Calculated properties

hexagonal titanium boride (TiB2) in P6/mmm, No. 191, chlorine in an interstitial position, ground-state configuration, Cl adjacent to 1 B and 3 Ti, for HCl reacting to give dissolved Cl and free H2 | PBEsol on rescaled r2SCAN geometries (remark: not checked against measurements) | solution energy (without zero-point energy) 12.40 eV | solution energy (with zero-point energy from r2SCAN) 12.45 eV
gas-phase reaction ScBrF2 + HF → ScF3 + HBr | ωB97M-V//ωB97X-D3(BJ) (remark: this method missed its lab check on transition metals' reaction enthalpies) | reaction enthalpy at 298 K -15.7 kJ/mol | Gibbs energy of reaction at 100 °C and 1 bar -13.7 kJ/mol | Gibbs energy of reaction at 200 °C and 1 bar -13.3 kJ/mol | Gibbs energy of reaction at 300 °C and 1 bar -12.9 kJ/mol | Gibbs energy of reaction at 400 °C and 1 bar -12.5 kJ/mol
nitrogen vacancy near the SiO2/GaN(1-100) interface, 6.2 Å into the GaN from interface 1, total charge +1, reaction: the N vacancy + H2 → 2 H on its cations | r2SCAN + harmonic transition-state theory (remark: one path at one site in one model; only H's modes are counted, with one too many at the saddle; no tunnelling; not checked against measurements) | kinetic isotope effect on the reverse rate, hydrogen over deuterium (at 125 °C) 0.6 | kinetic isotope effect on the reverse rate, hydrogen over deuterium (at 400 °C) 0.7
adsorbate-free Mo(110), band of the Co-C stretch of CH bonded to two C and Co (one mode per cell) at the reacting site after the step CoCp(CO)2 → Co(C5H5)(CO)* + CO*, 1.1 nm² supercell | r2SCAN+rVV10 (remark: such values missed their lab check in r2SCAN+rVV10; the product may have lower forms) | harmonic wavenumber 361 cm-1 | harmonic wavenumber with D in place of H 340 cm-1
bare AlN(10-10), band of the antisymmetric deformation of CH3 bonded to N (mixed with the umbrella of CH3 bonded to N; 17 modes per cell) at the reacting site after the step Hf(NMe2)4 → Hf(NMe2)3* + NMe2*, 0.9 nm² supercell | rev-vdW-DF2 (remark: the product may have lower forms) | harmonic wavenumber (intensity-weighted mean) 1433 cm-1
Gd-substituted polar orthorhombic HfO2 with Gd on 6.25% of cation sites and 1.56% of the O sites vacant to compensate it, on a (001) polar-phase template at 0% epitaxial strain, in its own energetically favored orientation, one Hf30Gd2O63 quasirandom configuration | r2SCAN meta-GGA (remark: not checked against measurements) | energy relative to the polar Pca21 film 0.0 meV per formula unit
H/Si(110) at a coverage of one H on every top-layer Si atom, etch step (*Si)SiCl3 → *SiCl + SiCl2(g) (SiCl2 leaving; once the site has reacted with 2 HCl), 1.25 nm² supercell | HSE06-D3(BJ)//r2SCAN+rVV10 with a CCSD(T) cluster correction (remark: not checked against measurements; may include the relief of strain in an etched pit; other bonds change too) | reaction energy (to the adsorbed products, before desorption) -0.91 eV
WN in Pm-3m, dissolved Re, rich limits set by the pure elements or spontaneous vacancies, ignoring other compounds | r2SCAN meta-GGA (remark: not checked against measurements) | equilibrium activation energy of diffusion as an interstitial, from its most stable site (W-rich) 5.96 eV | equilibrium activation energy of diffusion as an interstitial, from its most stable site (N-rich) 6.92 eV